Computed values

| Formula | Symmetry | System | Functional | Remark | Result | experiment |
|---|---|---|---|---|---|---|
| 2H-WSe2 | P63/mmc | +6.75% shear strain between [1-100] and [11-20] | LDA | - | theoretical band gap 0.83 eV | unstrained WSe2 (P63/mmc): band gap 1.16 eV (single crystal, indirect, photocurrent spectroscopy) |
| Li2 O4 P1 Tl1 | I-42m, tetragonal | - | PBEsol | without LO-TO splitting | highest zone-center phonon frequency 960 cm-1 | - |